Simulation summary

* SrPdBi2O6 [R3, no. 146], Te atom occupying a Bi lattice site (site 2 of 2), 1 out of 8: SCAN+rVV10 net spin moment of the cell 1 μB, largest spin moment on one atom 0.714 μB
* Mn2Fe5Co [P-6m2]: MEAM (force field) volume 11.8 Å³/atom
* Bi3SbS2Se2Te2 [Pm]: PBEsol+D3 calculated band gap 0.35 eV
* CsCl-type IrAl, Ge atom occupying an Ir lattice site, 1 out of 16: BEEF-vdW density of states within about 0.4 eV of the Fermi level 0.289 states/eV per atom
* Fe2Co3Sb4 [Cm, no. 8]: SevenNet-l3i5 (machine-learned potential) shear modulus (Hill average) 29.13 GPa, Young's modulus (Hill average) 78.16 GPa, highest zone-centre vibration of the computed cell 236.2 cm⁻¹, Poisson's ratio (Hill average) 0.342, longitudinal speed of sound in a polycrystal 3.776 km/s, transverse speed of sound in a polycrystal 1.852 km/s
* AuIn2Sn2Sb [R-3m], neutral In vacancy, 24-atom cell, from the pure elements: HSE (remark: doubtful: it includes the strain energy of another functional's geometry) formation energy 0.41 eV
* Sr2UCu2S5(010) surface [C2/m, no. 12], 7.8 Å thick: HSE electron affinity 3.73 eV
* Cd4HgS4Se(010) surface [Cm, no. 8], 6.2 Å thick: AM05 ionization energy 5.66 eV
* RbLaSiC4N8 [I-4, no. 82], neutral N vacancy (3-fold site), 30-site supercell: TASK net spin moment of the cell 1 μB, largest spin moment on one atom 0.310 μB
* WN [Pm-3m, no. 221], O atom occupying a N lattice site, 1 out of 12: r²SCAN substitution energy -2.22 eV
* BaScAs [P4/nmm, no. 129], Sb atom occupying an As lattice site, 1 out of 8: r2SCAN+SOC density of states within about 0.4 eV of the Fermi level 0.904 states/eV per atom
* ordered Hf0.5Ti0.5N [R-3m, no. 166], neutral Ti antisite on the Hf site, relative to the pure elements, supercell of 28 atoms: MACE-MPA-0 (machine-learned potential) formation energy 0.09 eV
* CsRb4CuSb2 [R-3m, no. 166]: GGA-PBEsol volume 39.2 Å³/atom
* Y2NiSi3 [P6/mmm], neutral Y vacancy (next to 12 Si), 24-atom cell, from the pure elements: GGA-PBEsol formation energy 4.64 eV
* half-Heusler LiAlSi: HSE calculated widest gap near the Fermi level 0.482 eV, calculated gap between filled and empty levels 0.482 eV
* KSmPdO3 [C2/m, no. 12]: PBEsol+DMFT largest lasting moment of a d shell in the paramagnet 0.024 μB, largest instantaneous moment of a d shell 0.855 μB
* Tl5Te2Br [I4/mcm]: r2SCAN+rVV10 calculated widest gap near the Fermi level 0.230 eV, calculated gap between filled and empty levels 0.230 eV
* Mg2C3 [Pnnm, no. 58], Y atom occupying a Mg lattice site, 1 out of 16: MACE-MPA-0+D3(BJ) (machine-learned potential) substitution energy -1.30 eV
* Ni2PTe2 [P6_3/mmc, no. 194], Fe atom occupying a Ni lattice site, 1 out of 12: r2SCAN+D3(BJ) lattice constant a 3.558 Å, lattice constant c 17.60 Å, mean distance from the doped site to its 7 nearest neighbours 2.400 Å, change in volume per atom -0.035 %
* La2Rh2Pd(101) surface [P4/mbm, no. 127], 12.0 Å thick: GGA-PBEsol work function 2.84 eV
* MgLaScIn [F-43m]: r²SCAN lattice constant a 7.525 Å
* RbScS2(11-20) surface [R-3m, no. 166], 7.6 Å thick: r²SCAN ionization energy 4.68 eV
* TaMoN [P4/nmm, no. 129], Li atom occupying a Mo lattice site, doped with 6.25% lithium: r²SCAN density of states within about 0.4 eV of the Fermi level 0.291 states/eV per atom
* SnPtS2Se2 [C2, no. 5]: HSE calculated widest gap near the Fermi level 0.714 eV, calculated gap between filled and empty levels 0.714 eV
* Hf2PdGe2(100) surface [P4/mbm, no. 127], 9.8 Å thick: mBEEF work function 3.68 eV
* Y5SbSe4 [C2/m, no. 12], P atom occupying a Se lattice site (site 2 of 2), 1 out of 20: r²SCAN substitution energy -0.35 eV
* RhAl3S6 [R-3], (11-20) surface, 12.0 Å film: SevenNet-l3i5+D3(BJ) (machine-learned potential) surface energy 0.82 J/m2
* V3W3Mo2(010) surface [Immm, no. 71], 6.5 Å thick: HSE (remark: doubtful: it includes the strain energy of another functional's geometry) surface energy 3.50 J/m2
* Be2Si2SbAs3 [C2, no. 5]: HSE volume 20.1 Å³/atom
* Mn2ZrGe2(100) surface [I4/mmm, no. 139], 3.8 Å thick: HSE calculated band gap 0.00 eV
* Ca4AgCuN2(010) surface [Amm2, no. 38], 7.0 Å thick: GGA-PBEsol surface energy 1.07 J/m2
* Zr6NbBi [Amm2, no. 38]: r2SCAN+SOC formation energy -0.05 eV/atom